At the rev-vdW-DF2 level, the band of the O-H stretch of OH bonded to Ga (one mode per cell) at the reacting site before the step O-H* + O-ZnEt* → (O)2Zn* + C2H6 (earlier: ZnEt2 binds at O-H and loses Et as C2H6) on amorphous InGaZnO4 with a surface OH density of 6.9 nm⁻² (1.2 nm² cell) (remark: one small patch, and a learned potential made the glass) shows a mean length of the stretching bonds of 0.973 Å.